Calculated properties

CrWF7 [P-1]
functional: r2SCAN+U+rVV10
computed energy band gap: 1.79 eV

Be4In3AlB4S16 [P-4]
functional: HSE06
computed energy band gap: 3.10 eV

KBa2SrCrTiRu2O12 [Cmme]
functional: HSE06
computed energy band gap: 1.87 eV

BeB2O4 [P21/m]
functional: r²SCAN
computed energy band gap: 8.16 eV

MnZrSe3 [P21/m]
functional: r2SCAN+rVV10
computed energy band gap: 0.00 eV

MgMn2N2 [C2/m]
functional: HSE06
computed energy band gap: 0.00 eV

AlRuO4 [P-421m]
functional: HSE06
computed energy band gap: 1.48 eV

Ge3N4 [Cmcm]
functional: HSE06
computed energy band gap: 0.65 eV